| compound | space group | functional | density of states N(E) averaged over approximately E_F ± 0.2 eV [states/eV per atom] |
|---|---|---|---|
| hexagonal Sc3RuAl3Sn2 | P-62m | optB88-vdW | 0.336 |